potassium uranate (K2UO4) (I4/mmm, tetragonal), substitutional Pu on the U site (Pu_U), 1 out of 5
functional: mBEEF
remark: doubtful
calculated widest gap near the Fermi level: 0.807 eV

In5Ga2P4As3 (Cm, monoclinic), substitutional Si on the P site (Si_P) (site 3 of 4), 1 out of 12
functional: HSE06
calculated widest gap near the Fermi level: 0.472 eV
calculated gap between filled and empty levels: 0.000 eV

In4GaAlN6 (R3)
functional: N12
calculated widest gap near the Fermi level: 0.540 eV
calculated gap between filled and empty levels: 0.540 eV

magnesium cadmium mercury sulfide MgCd4Hg3S8 (P3m1, trigonal), substitutional Zn on the Hg site (Zn_Hg) (site 3 of 3), 1 out of 9
functional: HSE06
calculated widest gap near the Fermi level: 1.456 eV
calculated gap between filled and empty levels: 1.456 eV

HPbSeBr (C2/m), Te substituting for Br, 1 in 6
functional: r2SCAN+rVV10
calculated widest gap near the Fermi level: 1.587 eV
calculated gap between filled and empty levels: 0.000 eV

scandium manganese fluoride ScMnF5 (C2/c, monoclinic), substitutional In on the Mn site (In_Mn), 1 out of 4
functional: HSE06
calculated widest gap near the Fermi level: 2.397 eV
calculated gap between filled and empty levels: 1.763 eV
net spin moment of the cell: 16 μB
largest spin moment on one atom: 4.395 μB

brownmillerite dicalcium aluminate, substitutional Cd on the Al site (Cd_Al) (4-fold site), 1 out of 8
functional: HSE06
calculated widest gap near the Fermi level: 3.947 eV
calculated gap between filled and empty levels: 0.136 eV
net spin moment of the cell: 1 μB
largest spin moment on one atom: 0.256 μB

NaYSSe (R3m, rhombohedral), substitutional I on the Se site (I_Se), 1 out of 7
functional: HSE06
calculated widest gap near the Fermi level: 2.900 eV
calculated gap between filled and empty levels: 0.000 eV

orthorhombic silicon disulfide, substitutional Bi on the Si site (Bi_Si), 1 out of 16
functional: rVV10
calculated widest gap near the Fermi level: 2.206 eV
calculated gap between filled and empty levels: 0.043 eV

V3GaO8 (Cm), Ti substituting for V (site 1 of 3), 11.1% Ti
functional: PBE0
remark: doubtful: the cells may differ in a second way, such as a distortion that only some of them made, so their differences needn't come from the stated change
calculated widest gap near the Fermi level: 2.392 eV
calculated gap between filled and empty levels: 2.392 eV

MnTiF6 (Fm-3m), neutral Mn vacancy, 32-atom cell
functional: LDA
calculated widest gap near the Fermi level: 0.960 eV
calculated gap between filled and empty levels: 0.000 eV

ZnAl4GeN6 (Cm)
functional: HISS
calculated widest gap near the Fermi level: 5.254 eV
calculated gap between filled and empty levels: 5.254 eV

FrLiZnPo2 (I-4m2), Bi substituting for Po, 1 in 10
functional: CAM-B3LYP
calculated widest gap near the Fermi level: 3.170 eV
calculated gap between filled and empty levels: 3.170 eV
net spin moment of the cell: 1 μB
largest spin moment on one atom: 0.355 μB

rubidium thorium lead sulfide Rb2ThPbS4 (P2/m, monoclinic), neutral Th vacancy (V_Th), 32 atoms/cell
functional: HSE06
calculated widest gap near the Fermi level: 1.831 eV
calculated gap between filled and empty levels: 1.566 eV

ordered GaAs0.25Sb0.75 (Cm, monoclinic), substitutional Al on the Ga site (Al_Ga) (site 2 of 6), with 6.25% aluminum
functional: evGW0@r2SCAN
calculated widest gap near the Fermi level: 0.726 eV
calculated gap between filled and empty levels: 0.726 eV
lab value: undoped GaAs0.25Sb0.75 (alloy, F-43m): band gap = 0.68 eV (polycrystal, 300 K, optical)

Ag2Al2S3Te (C2, monoclinic), substitutional Se on the S site (Se_S) (site 2 of 2), with 8.33% selenium
functional: HSE06
calculated widest gap near the Fermi level: 2.544 eV
calculated gap between filled and empty levels: 2.544 eV

ordered Sn0.5Si0.5O2 (Cmmm, orthorhombic)
functional: GW (G₀W₀@r2SCAN)
calculated widest gap near the Fermi level: 4.661 eV
calculated gap between filled and empty levels: 4.661 eV

tantalum tin oxide Ta2SnO6 (C2/c, monoclinic)
functional: DD-r2SCANH
calculated widest gap near the Fermi level: 3.459 eV
calculated gap between filled and empty levels: 3.459 eV

cesium indium bromide CsInBr3 (R-3, rhombohedral)
functional: PBEsol
calculated widest gap near the Fermi level: 0.574 eV
calculated gap between filled and empty levels: 0.574 eV

RbGeVCl6 (P312), neutral He interstitial, 27-atom cell
functional: HSEsol
remark: doubtful
calculated widest gap near the Fermi level: 1.553 eV

ordered CdS0.25Se0.75 (Pmn2_1, orthorhombic), substitutional As on the Se site (As_Se) (site 1 of 2), 1 out of 12
functional: r2SCAN
calculated widest gap near the Fermi level: 1.029 eV
calculated gap between filled and empty levels: 0.000 eV

La3YO6 (P-6m2), neutral La vacancy (site 2 of 3), 30-atom cell
functional: r2SCAN
calculated widest gap near the Fermi level: 2.895 eV
calculated gap between filled and empty levels: 0.000 eV

Mg5ZnO6 (P-3m1), In substituting for Zn, 1 in 4
functional: HSE06
calculated widest gap near the Fermi level: 4.144 eV
calculated gap between filled and empty levels: 0.000 eV

In3Se2S (P3m1), P substituting for Se (site 1 of 4), 1 in 12
functional: r2SCAN+D4
calculated widest gap near the Fermi level: 0.612 eV
calculated gap between filled and empty levels: 0.000 eV